DFT results

DFT-r2SCAN gives a Ga atom (bonded to 4 O; 3.97 Å from the defect) at an O vacancy (charge 0; the missing O was bonded to 1 Ga and 2 Zn; nearest metals Ga at 1.4 Å, Zn at 1.6 Å, Zn at 2.4 Å, Zn at 3.2 Å and In at 3.5 Å) in low-density amorphous InGaZnO4 (5.24 g/cm³) (remark: such values missed their lab check; a learned potential made the glass) a ⁷¹Ga quadrupole coupling C_Q (eQV_zz/h) of 24.8 MHz and an EFG tensor asymmetry of 0.80.
HSE06 on r²SCAN geometries predicts that a Ga atom (bonded to 4 O; 2.15 Å from the defect) at an O vacancy holding one H (charge -1; as H on metal; the missing O was bonded to 2 In and 1 Ga; nearest metals In at 1.4 Å, In at 1.9 Å, Ga at 2.2 Å, In at 3.4 Å and In at 3.4 Å) in amorphous In-Ga mixed oxide with a molar In-to-Ga ratio of 2:1 (remark: such values missed their lab check; a learned potential made the glass; metals trap two of the electrons, and in HSE06 such forms are almost never as stable as charge +1) has a ⁷¹Ga quadrupole coupling C_Q (eQV_zz/h) of -8.4 MHz.
LAK on r²SCAN geometries predicts that a Ga atom (neighbours O at 1.81, 1.90 and 1.96 Å; H at 1.62 Å; nearest metal In at 2.99 Å; 1.62 Å from the defect) at an O vacancy holding one H (charge +1; as H on metal; the missing O was bonded to 1 In and 2 Ga; nearest metals Ga at 1.8 Å, In at 2.0 Å, Ga at 2.7 Å, Zn at 3.2 Å and In at 3.3 Å) in amorphous multicomponent oxide with In, Ga and Zn cations in a mole ratio of 2:1:1 (remark: such values missed their lab check; a learned potential made the glass) has a ⁷¹Ga quadrupole coupling C_Q (eQV_zz/h) of -27.0 MHz and an EFG tensor asymmetry of 0.52.
HSE06 on r²SCAN geometries predicts that a Ga atom (bonded to 4 O; 3.86 Å from the defect) at interstitial H (charge -1; as H on metal; nearest metals Ga at 1.8 Å, Zn at 1.9 Å, In at 2.0 Å, Ga at 3.3 Å and Zn at 3.7 Å) in amorphous multicomponent oxide with In, Ga and Zn cations in a mole ratio of 2:2:1 (remark: such values missed their lab check; a learned potential made the glass; usually not the lowest form at this charge) has a ⁷¹Ga quadrupole coupling C_Q (eQV_zz/h) of 18.7 MHz.
r²SCAN with semicore states predicts that a Ga atom (bonded to 4 O at 1.85 to 1.89 Å) in amorphous-phase Ga2O3 (defect-free quenched configuration #3) (remark: such values missed their lab check; a learned potential made the glass) has a ⁷¹Ga quadrupole coupling C_Q (eQV_zz/h) of 2.2 MHz.
DFT-r2SCAN gives a Ga atom (bonded to 4 O; 2.76 Å from the defect) at interstitial H (charge -1; as a hydroxyl; nearest metals Ga at 2.4 Å, Zn at 2.5 Å, Zn at 2.5 Å, In at 2.5 Å and Zn at 2.6 Å) in amorphous multicomponent oxide with In, Ga and Zn cations in a mole ratio of 2:1:3 (remark: such values missed their lab check; a learned potential made the glass; it may ionize in a larger cell; metals trap two of the electrons, and in HSE06 such forms are almost never as stable as charge +1; includes a lasting rearrangement of the glass) a ⁷¹Ga quadrupole coupling C_Q (eQV_zz/h) of 17.3 MHz and an EFG tensor asymmetry of 0.09.
LAK on r²SCAN geometries predicts that a Ga atom (bonded to 4 O; 3.68 Å from the defect) at an O vacancy (charge +2; the missing O was bonded to 1 Ga and 2 Zn; nearest metals Ga at 1.8 Å, Zn at 2.1 Å, Zn at 2.2 Å, Ga at 3.2 Å and Zn at 3.5 Å) in amorphous Ga-Zn oxide (Ga:Zn = 1:1) (remark: such values missed their lab check; a learned potential made the glass) has a ⁷¹Ga quadrupole coupling C_Q (eQV_zz/h) of -20.9 MHz.
LAK on r²SCAN geometries predicts that a Ga atom (bonded to 4 O; 3.58 Å from the defect) at an O vacancy (charge 0; the missing O was bonded to 1 In and 2 Ga; nearest metals Ga at 1.5 Å, Ga at 1.6 Å, In at 2.3 Å, In at 3.5 Å and Ga at 3.6 Å) in amorphous In-Ga oxide (In:Ga = 1:1) (remark: such values missed their lab check; a learned potential made the glass; includes a lasting rearrangement of the glass; the sign means little, as η is near 1) has a ⁷¹Ga quadrupole coupling C_Q (eQV_zz/h) of 14.8 MHz.
LAK on r²SCAN geometries gives a Ga atom (bonded to 4 O; 3.43 Å from the defect) at an O vacancy (charge +2; the missing O was bonded to 1 In, 1 Ga and 1 Zn; nearest metals Zn at 2.4 Å, In at 2.9 Å, Ga at 3.2 Å, Ga at 3.3 Å and Ga at 3.4 Å) in amorphous multicomponent oxide with In, Ga and Zn cations in a mole ratio of 1:3:2 (remark: such values missed their lab check; a learned potential made the glass) a ⁷¹Ga quadrupole coupling C_Q (eQV_zz/h) of -13.4 MHz.
HSE06 on r²SCAN geometries gives a Ga atom (bonded to 4 O; 2.91 Å from the defect) at an O vacancy holding two H (charge +2; as one H on metal and a hydroxyl; the missing O was bonded to 1 In, 1 Ga and 2 Zn; nearest metals Ga at 1.9 Å, Zn at 2.0 Å, Zn at 2.2 Å, In at 3.1 Å and Ga at 3.5 Å) in amorphous multicomponent oxide with In, Ga and Zn cations in a mole ratio of 1:3:6 (remark: such values missed their lab check; a learned potential made the glass) a ⁷¹Ga quadrupole coupling C_Q (eQV_zz/h) of -18.6 MHz.
LAK on r²SCAN geometries predicts that a Ga atom (bonded to 5 O; 3.05 Å from the defect) at interstitial H (charge +1; as a hydroxyl; nearest metals Ga at 2.4 Å, Ga at 2.7 Å, In at 2.7 Å, Zn at 2.8 Å and Ga at 2.9 Å) in amorphous multicomponent oxide with In, Ga and Zn cations in a mole ratio of 2:3:1 (remark: such values missed their lab check; a learned potential made the glass) has a ⁷¹Ga quadrupole coupling C_Q (eQV_zz/h) of 19.3 MHz.
DFT-r2SCAN gives a Ga atom (bonded to 5 O; 3.94 Å from the defect) at interstitial H (charge -1; as H on metal; nearest metals In at 1.9 Å, In at 2.0 Å, Zn at 2.8 Å, In at 2.9 Å and Ga at 3.2 Å) in amorphous multicomponent oxide with In, Ga and Zn cations in a mole ratio of 1:4:1 (remark: such values missed their lab check; a learned potential made the glass; usually not the lowest form at this charge) a ⁷¹Ga quadrupole coupling C_Q (eQV_zz/h) of 15.4 MHz and an EFG tensor asymmetry of 0.59.
DFT-r2SCAN gives a Ga atom (bonded to 4 O at 1.79 to 1.94 Å) in amorphous In-Ga-Zn oxide (In:Ga:Zn = 1:2:1) (defect-free, quenched sample 4) (remark: such values missed their lab check; a learned potential made the glass; the sign means little, as η is near 1) a ⁷¹Ga quadrupole coupling C_Q (eQV_zz/h) of -19.7 MHz and an EFG tensor asymmetry of 0.91.
LAK on r²SCAN geometries predicts that a Ga atom (neighbours O at 1.94, 1.94, 1.97 and 2.11 Å; H at 1.55 Å; nearest metal Ga at 2.88 Å; 1.55 Å from the defect) at interstitial H (charge -1; as H on metal; nearest metals Ga at 1.6 Å, Ga at 2.4 Å, Ga at 2.9 Å, Ga at 3.0 Å and Zn at 3.1 Å) in amorphous Ga-Zn mixed oxide with a molar Ga-to-Zn ratio of 5:1 (remark: such values missed their lab check; a learned potential made the glass; usually not the lowest form at this charge) has a ⁷¹Ga quadrupole coupling C_Q (eQV_zz/h) of -35.7 MHz and an EFG tensor asymmetry of 0.75.
HSE06 on r²SCAN geometries predicts that a Ga atom (bonded to 4 O at 1.85 to 1.89 Å) in amorphous multicomponent oxide with In, Ga and Zn cations in a mole ratio of 1:1:2 (defect-free quenched configuration #4) (remark: such values missed their lab check; a learned potential made the glass) has a ⁷¹Ga quadrupole coupling C_Q (eQV_zz/h) of 7.8 MHz.
LAK on r²SCAN geometries predicts that a Ga atom (bonded to 4 O; 2.91 Å from the defect) at an O vacancy (charge +2; the missing O was bonded to 1 In, 1 Ga and 2 Zn; nearest metals In at 2.2 Å, Zn at 2.6 Å, Zn at 2.8 Å, Ga at 2.9 Å and Zn at 3.0 Å) in amorphous multicomponent oxide with In, Ga and Zn cations in a mole ratio of 5:1:6 (remark: such values missed their lab check; a learned potential made the glass; the structure isn't a minimum in HSE06) has a ⁷¹Ga quadrupole coupling C_Q (eQV_zz/h) of 19.5 MHz.